Calculated properties

ZnInGaO4 in R3m, As on In's site, ordered model, neutral, 1e20 defects/cm³ / r2SCAN + T-matrix and Boltzmann transport (remark: this method missed its lab check; the real, disordered material conducts heat much less well) / mean rate of pure mass-difference scattering of phonons by defects at 0.5 THz: 0.0018 ns⁻¹ / mean rate of pure mass-difference scattering of phonons by defects at 1 THz: 0.028 ns⁻¹ / mean rate of pure mass-difference scattering of phonons by defects at 1.5 THz: 0.15 ns⁻¹ / mean rate of pure mass-difference scattering of phonons by defects at 2 THz: 0.40 ns⁻¹ / mean rate of pure mass-difference scattering of phonons by defects at 3 THz: 11 ns⁻¹ / mean rate of pure mass-difference scattering of phonons by defects at 4 THz: 9.1 ns⁻¹
zinc-blende BP in F-43m, Co on the B site, charge +1, 1 unpaired electron, no free-carrier scattering, 1e20 defects/cm³ / PBEsol (partly with r2SCAN force constants) + T-matrix and Boltzmann transport (remark: the same calculation in r2SCAN missed its lab check on dopants that give free carriers; leaves out scattering by the defect's spin or reorientation; rough, as its spin state depends on the k-points) / mean rate of pure mass-difference scattering of phonons by defects at 1.5 THz: 0.10 ns⁻¹ / mean rate of pure mass-difference scattering of phonons by defects at 2 THz: 0.35 ns⁻¹ / mean rate of pure mass-difference scattering of phonons by defects at 3 THz: 2.4 ns⁻¹ / mean rate of pure mass-difference scattering of phonons by defects at 4 THz: 13 ns⁻¹ / mean rate of pure mass-difference scattering of phonons by defects at 6 THz: 170 ns⁻¹ / mean rate of pure mass-difference scattering of phonons by defects at 8 THz: 73 ns⁻¹
3C-SiC, Nb on the Si site, charge +1, no free-carrier scattering, 1e20 defects/cm³ / PBEsol (partly with r2SCAN force constants) + T-matrix and Boltzmann transport (remark: the same calculation in r2SCAN missed its lab check on dopants that give free carriers; from a small supercell, whose images affect the defect strongly) / mean rate of pure mass-difference scattering of phonons by defects at 2 THz: 0.49 ns⁻¹ / mean rate of pure mass-difference scattering of phonons by defects at 3 THz: 3.6 ns⁻¹ / mean rate of pure mass-difference scattering of phonons by defects at 4 THz: 22 ns⁻¹ / mean rate of pure mass-difference scattering of phonons by defects at 6 THz: 280 ns⁻¹ / mean rate of pure mass-difference scattering of phonons by defects at 8 THz: 84 ns⁻¹ / mean rate of pure mass-difference scattering of phonons by defects at 12 THz: 57 ns⁻¹
C in Fd-3m, O on C's site, charge +2, no free-carrier scattering, 1e20 defects/cm³ / r2SCAN + T-matrix and Boltzmann transport (remark: this method missed its lab check on dopants that give free carriers) / mean rate of pure mass-difference scattering of phonons by defects at 4 THz: 0.0048 ns⁻¹ / mean rate of pure mass-difference scattering of phonons by defects at 6 THz: 0.026 ns⁻¹ / mean rate of pure mass-difference scattering of phonons by defects at 8 THz: 0.091 ns⁻¹ / mean rate of pure mass-difference scattering of phonons by defects at 12 THz: 0.64 ns⁻¹ / mean rate of pure mass-difference scattering of phonons by defects at 16 THz: 4.0 ns⁻¹ / mean rate of pure mass-difference scattering of phonons by defects at 24 THz: 10 ns⁻¹
zinc-blende InP, Er on the In site, neutral, 1e20 defects/cm³ / HSE06 (partly with r2SCAN force constants) + T-matrix and Boltzmann transport (remark: the same calculation in r2SCAN missed its lab check) / mean rate of pure mass-difference scattering of phonons by defects at 0.5 THz: 0.010 ns⁻¹ / mean rate of pure mass-difference scattering of phonons by defects at 1 THz: 0.27 ns⁻¹ / mean rate of pure mass-difference scattering of phonons by defects at 1.5 THz: 4.6 ns⁻¹ / mean rate of pure mass-difference scattering of phonons by defects at 2 THz: 18 ns⁻¹ / mean rate of pure mass-difference scattering of phonons by defects at 3 THz: 9.4 ns⁻¹
zinc-blende BAs, Hf on the B site, charge +1, Hf relaxed off the site, no free-carrier scattering, 1e20 defects/cm³ / PBEsol (partly with r2SCAN force constants) + T-matrix and Boltzmann transport (remark: the same calculation in r2SCAN missed its lab check on dopants that give free carriers; from a small supercell, whose images affect the defect strongly) / mean rate of pure mass-difference scattering of phonons by defects at 1.5 THz: 1.9 ns⁻¹ / mean rate of pure mass-difference scattering of phonons by defects at 2 THz: 10 ns⁻¹ / mean rate of pure mass-difference scattering of phonons by defects at 3 THz: 250 ns⁻¹ / mean rate of pure mass-difference scattering of phonons by defects at 4 THz: 73 ns⁻¹ / mean rate of pure mass-difference scattering of phonons by defects at 6 THz: 39 ns⁻¹ / mean rate of pure mass-difference scattering of phonons by defects at 8 THz: 58 ns⁻¹
B1 MgO, Sb on the Mg site, charge +1, no free-carrier scattering, 1e20 defects/cm³ / r2SCAN + T-matrix and Boltzmann transport (remark: this method missed its lab check on dopants that give free carriers) / mean rate of pure mass-difference scattering of phonons by defects at 2 THz: 2.4 ns⁻¹ / mean rate of pure mass-difference scattering of phonons by defects at 3 THz: 32 ns⁻¹ / mean rate of pure mass-difference scattering of phonons by defects at 4 THz: 400 ns⁻¹ / mean rate of pure mass-difference scattering of phonons by defects at 6 THz: 68 ns⁻¹ / mean rate of pure mass-difference scattering of phonons by defects at 8 THz: 29 ns⁻¹ / mean rate of pure mass-difference scattering of phonons by defects at 12 THz: 21 ns⁻¹
c-Si, O at a substitutional site, charge -1, 1 unpaired electron, O relaxed off the site, like an interstitial beside a vacancy, no free-carrier scattering, 1e20 defects/cm³ / PBEsol (partly with r2SCAN force constants) + T-matrix and Boltzmann transport (remark: the same calculation in r2SCAN missed its lab check on dopants that give free carriers; leaves out scattering by the defect's spin or reorientation; from a small supercell, whose images affect the defect strongly; rough, as an atom is too loosely held to be harmonic; sensitive to a small gap between the defect's levels) / mean rate of pure mass-difference scattering of phonons by defects at 1 THz: 0.0059 ns⁻¹ / mean rate of pure mass-difference scattering of phonons by defects at 1.5 THz: 0.031 ns⁻¹ / mean rate of pure mass-difference scattering of phonons by defects at 2 THz: 0.11 ns⁻¹ / mean rate of pure mass-difference scattering of phonons by defects at 3 THz: 1.1 ns⁻¹ / mean rate of pure mass-difference scattering of phonons by defects at 4 THz: 6.2 ns⁻¹ / mean rate of pure mass-difference scattering of phonons by defects at 6 THz: 16 ns⁻¹
monoclinic Ga<sub>2</sub>O<sub>3</sub>, Fe on the Ga site, octahedral Ga site, neutral, 5 unpaired electrons, 1e20 defects/cm³ / PBEsol (partly with r2SCAN force constants) + T-matrix and Boltzmann transport (remark: the same calculation in r2SCAN missed its lab check; leaves out scattering by the defect's spin or reorientation; the change in the bonds probably reaches beyond the atoms calculated; the longest shear waves are probably too slow) / mean rate of pure mass-difference scattering of phonons by defects at 1 THz: 0.0036 ns⁻¹
α-Al<sub>2</sub>O<sub>3</sub> in R-3c, Si on the Al site, charge -1, no free-carrier scattering, 1e20 defects/cm³ / r2SCAN + T-matrix and Boltzmann transport (remark: this method missed its lab check on dopants that give free carriers) / mean rate of pure mass-difference scattering of phonons by defects at 2 THz: 0.00012 ns⁻¹ / mean rate of pure mass-difference scattering of phonons by defects at 3 THz: 0.00066 ns⁻¹ / mean rate of pure mass-difference scattering of phonons by defects at 4 THz: 0.0023 ns⁻¹ / mean rate of pure mass-difference scattering of phonons by defects at 6 THz: 0.019 ns⁻¹ / mean rate of pure mass-difference scattering of phonons by defects at 8 THz: 0.12 ns⁻¹ / mean rate of pure mass-difference scattering of phonons by defects at 12 THz: 0.19 ns⁻¹
zincite (ZnO), Y on the Zn site, charge +1, no free-carrier scattering, 1e20 defects/cm³ / PBEsol (partly with r2SCAN force constants) + T-matrix and Boltzmann transport (remark: the same calculation in r2SCAN missed its lab check on dopants that give free carriers; the longest shear waves are probably too slow) / mean rate of pure mass-difference scattering of phonons by defects at 0.5 THz: 0.0017 ns⁻¹ / mean rate of pure mass-difference scattering of phonons by defects at 1 THz: 0.027 ns⁻¹
wurtzite AlN, Ti on the Al site, charge +1, no free-carrier scattering, 1e20 defects/cm³ / r2SCAN + T-matrix and Boltzmann transport (remark: this method missed its lab check on dopants that give free carriers) / mean rate of pure mass-difference scattering of phonons by defects at 2 THz: 0.073 ns⁻¹ / mean rate of pure mass-difference scattering of phonons by defects at 3 THz: 0.43 ns⁻¹ / mean rate of pure mass-difference scattering of phonons by defects at 4 THz: 1.7 ns⁻¹ / mean rate of pure mass-difference scattering of phonons by defects at 6 THz: 21 ns⁻¹ / mean rate of pure mass-difference scattering of phonons by defects at 8 THz: 42 ns⁻¹ / mean rate of pure mass-difference scattering of phonons by defects at 12 THz: 32 ns⁻¹